WC run on trigonal CoNi2Al3 [P-3m1, no. 164] finished: density of states within about 0.2 eV of the Fermi level = 0.645 states/eV per atom
PBEsol+SOC run on cubic Ti4N [Pm-3m, no. 221], on the lattice of Zr4N finished: density of states within about 0.2 eV of the Fermi level = 1.456 states/eV per atom, largest spin moment on one atom = 0.000 μB
DFT-r2SCAN run on monoclinic W3CuAl2 [P2/m, no. 10], on the lattice of Ti3CuAl2 finished: density of states within about 0.2 eV of the Fermi level = 0.578 states/eV per atom, Drude plasma energy (mean over directions) = 5.210 eV, resistivity times mean free path, ρλ (mean over directions) = 10.48 10⁻¹⁶ Ω m²
DFT-r2SCAN run on In2Ga3P2Bi3 [R3m] finished: density of states within about 0.2 eV of the Fermi level = 0.086 states/eV per atom
DFT-HSE06 run on orthorhombic MoP2 [Cmc21, no. 36] finished: density of states within about 0.2 eV of the Fermi level = 0.114 states/eV per atom
LDA+SOC run on hexagonal ScCd2 [P6/mmm, no. 191], on the lattice of YCd2 finished: density of states within about 0.2 eV of the Fermi level = 0.902 states/eV per atom, mean Fermi velocity = 4.240 10⁵ m/s
DFT-r2SCAN run on tetragonal KAu2SbSe4 [I-42m, no. 121], on the lattice of KAg2SbSe4 finished: density of states within about 0.2 eV of the Fermi level = 0.164 states/eV per atom
DFT (LDA) run on orthorhombic Nb4AsP3 [Pmm2, no. 25], -3% biaxial strain in the (001) plane finished: density of states within about 0.2 eV of the Fermi level = 0.219 states/eV per atom
DFT-HSE06 run on rhombohedral Sn2SiGe2 [R3m, no. 160], at 8 GPa finished: density of states within about 0.2 eV of the Fermi level = 0.084 states/eV per atom
revTPSS run on CaZrB4 [P6/mmm] finished: density of states within about 0.2 eV of the Fermi level = 0.278 states/eV per atom
TASK run on VHf2S3Se3 [P3m1] finished: density of states within about 0.2 eV of the Fermi level = 0.230 states/eV per atom, spin polarisation near the Fermi level = 82.74 %, largest spin moment on one atom = 1.749 μB
MS2 run on trigonal NiPSe [P3m1, no. 156] finished: density of states within about 0.2 eV of the Fermi level = 0.352 states/eV per atom, mean Fermi velocity = 6.972 10⁵ m/s